Calculated properties

V2Mo in P-3m1, trigonal by r²SCAN → calculated band gap 0.00 eV
Na2HgTe2 in P2_1/m, monoclinic by HSE06 → calculated band gap 0.00 eV
LaIr2B2N in I4/mmm, tetragonal, -0.8% uniaxial strain along [001] by HSE06 → calculated band gap 0.00 eV
CaTeF6 in C2/m by DD-RSH-CAM → calculated band gap 8.71 eV
Bi3AsS6 in R3m, rhombohedral by GW (G0W0 from HSE06) → calculated band gap 0.85 eV
AgGa2AsSe2 in I-4m2 by HSE06 → calculated band gap 0.91 eV
CsO3Cl in R3m, rhombohedral by GLLB-SC → calculated band gap 8.21 eV
NiAs-type MgSe, -0.75% biaxial strain in the (0001) plane by r2SCAN+D3(BJ) → calculated band gap 3.09 eV; vs measured: unstrained MgSe (zincblende, F-43m): band gap 4.0 eV
AlB4N5 in Imm2, orthorhombic, at 3 GPa by HSE06 → calculated band gap 4.69 eV
Li2GaO2F in P-3m1, trigonal by HSE06 → calculated band gap 6.43 eV
wurtzite SiGe in P6_3mc, hexagonal, +2.4% shear strain between [11-20] and [0001] by rSCAN → calculated band gap 0.58 eV; vs measured: Si0.5Ge0.5 (alloy, amorphous): optical gap 1.43 eV (film, hydrogenated a-Si,Ge:H, about 50 at.% Ge, magnetron sputtered, Tauc plot)
ScIn2AlN4 in Cmmm, orthorhombic by HSE06 → calculated band gap 2.14 eV
KAsO3 in R-3, rhombohedral by HSE06 → calculated band gap 5.14 eV
InGa2AlP4 in I-4, tetragonal by revPBE0 → calculated band gap 3.03 eV
ScPtPdZn in I-4m2, tetragonal by HISS → calculated band gap 0.00 eV
PdCuSn2 in Fm-3m, cubic by HSE06 → calculated band gap 0.00 eV